First-principles data

Within DFT-r2SCAN, orthorhombic Ru3Nd2Ge5 (Ibam) is found to have an imaginary dielectric function ε2 (interband only) at 3 eV of 14 and an imaginary dielectric function ε2 (interband only) at 5 eV of 11.
tetragonal Zn2IrSc (I4/mmm) was studied in DFT-r2SCAN, where its imaginary dielectric function ε2 (interband only) at 3 eV equals 22 and its imaginary dielectric function ε2 (interband only) at 5 eV equals 7.2.